Computed values

| formula | case | method | remark | average length of the stretching bonds [angstrom] |
|---|---|---|---|---|
| α-cristobalite SiO2(101) surface with 4.9 single silanol groups per nm² | band of the O-H stretch of weakly hydrogen-bonded OH bonded to Hf and Si (one mode per cell) at the reacting site after the step O-HfCl3* + MeOH → O-HfCl2(OMe)* + HCl (earlier: HfCl4 binds at O-H and loses Cl as HCl), 1.6 nm² supercell | rev-vdW-DF2 | the product may have lower forms | 0.984 |
| Si(111), with one Cl on each top Si atom | band of the Si-Cl stretch of Cl bonded to Si (one mode per cell), 1.2 nm² cell | DFT (PBEsol) | - | 2.065 |